formula  symmetry  case  theory  result
trigonal ordered Ba₀.₅Sr₀.₅ZnOSe  P3m1, No. 156  vacancy on the Se sublattice (V_Se), Wyckoff site 1a, (x, y, z) = (0, 0, 0.7), atomic chemical potentials minimizing the defect formation energy  r2SCAN with HSE06 band edges  ΔE_f(q = +2) with the Fermi energy at the VBM -1.74 eV; ΔE_f(q = +1) with the Fermi energy at the VBM 0.28 eV; ΔE_f(q = 0) with the Fermi energy at the VBM 1.85 eV; ΔE_f(q = -1) with the Fermi energy at the VBM 4.83 eV; ΔE_f(q = -2) with the Fermi energy at the VBM 8.05 eV
zircon gadolinium vanadate  -  (110) face, top layer 2 O, then GdV  r²SCAN  energy of occupied surface states above the valence band maximum 0.37 eV; mean in-plane tensile surface stress 1.6 N/m